DFT results

We ran HSE06 on C interstitial near SiO2 on polar-face 4H-SiC (3.3 Å into the amorphous SiO2 from interface 1, the Si face, (0001), of 4H-SiC against SiO2, bonded to 1 O + 1 Si at charge +2, bonded to 1 O + 2 Si at charge -2) (remark: one site in one model; one charge is only metastable; includes a wider rearrangement of the stack; this method missed its lab check) and found that its transition level above valence band of 4H-SiC (-1/-2) is 4.02 eV, its transition level below conduction band of 4H-SiC (-1/-2) is -0.88 eV, its transition level above valence band of amorphous SiO2 (-1/-2) is 6.32 eV and its transition level below conduction band of amorphous SiO2 (-1/-2) is 1.15 eV.